Computed values

Within r2SCAN+rVV10, H2 adsorbed on a full inhibitor layer of 1,3-dimethylimidazol-2-ylidene (bound by IMe → C5H7N2* + ½ H2; 3.4 per nm²) on bare (100) face of TiN (1.78 nm² cell) (remark: this method missed its lab check on layers' densities and losses) is found to have a molecular adsorption energy (negative if bound) of -0.08 eV.

The reaction [C3H4F3S]* + Hf(NMe2)4 → NMe2* + [C3H4F3S]Hf(NMe2)3 (Hf(NMe2)4 = tetrakis(dimethylamido)hafnium) at a full inhibitor layer of CF3C2H4SH (bound by CF3C2H4SH → C3H4SF3* + ½ H2; 6.1 per nm²) on bare (110) face of tungsten (1.48 nm² cell, gas at 10 Pa) was studied in transition-state theory on rev-vdW-DF2//r2SCAN+rVV10 (remark: not checked against measurements; an inhibitor lifts off the surface, over an unknown barrier; from a constrained structure, not a true saddle; the final products' energy is unknown; with estimated vibrations), where its log10(r_net / s⁻¹) per site at 150 °C, competing reactions neglected equals -120.1, its log10(r_net / s⁻¹) per site at 250 °C, competing reactions neglected equals -98.5 and its log10(r_net / s⁻¹) per site at 350 °C, competing reactions neglected equals -83.7.

The reaction AlH3(NMe3) → AlH3* + NMe3 (AlH3(NMe3) = trihydrido(trimethylamine)aluminium) at a full inhibitor layer of (dimethylamino)trimethylsilane (bound by SiMe3(NMe2) + H* → SiC3H9* + C2H7N; 2.8 per nm²) on a-SiO2 (4.1 OH/nm²) (1.45 nm² cell) was studied in r2SCAN+rVV10 (remark: not checked against measurements; from a constrained structure, not a true saddle; one patch of a glass that a learned potential made; the products lie above the transition state; the slab has a lower form), where its transition-state energy relative to the separated reactants equals 0.16 eV and its ETS(inhibited) − ETS(uninhibited), each at its best site equals 0.40 eV.

Within transition-state theory on rev-vdW-DF2//r2SCAN+rVV10, the reaction Ru(EtCp)2 → C14H17Ru* + H* (by C-H scission, on the surface's metal atoms; Ru(EtCp)2 = bis(ethylcyclopentadienyl)ruthenium) at a full inhibitor layer of aniline (bound by aniline → C6H6N* + ½ H2; 4.0 per nm²) on ruthenium (0001) surface with an ordered (2×2) oxygen adlayer in hcp hollows at 1/4 monolayer coverage (1.76 nm² cell, gas at 10 Pa) (remark: not checked against measurements; with estimated vibrations) is found to have an Arrhenius Ea of the reaction from the adsorbed state at 250 °C of 1.97 eV, a base-10 logarithm of the unimolecular rate constant from the adsorbed state in s⁻¹ at 250 °C of -4.9, a base-10 logarithm of the reverse rate coefficient in s⁻¹ at 250 °C of 7.9 and a decadic logarithm of the reaction probability per incident molecule at 250 °C of -18.5.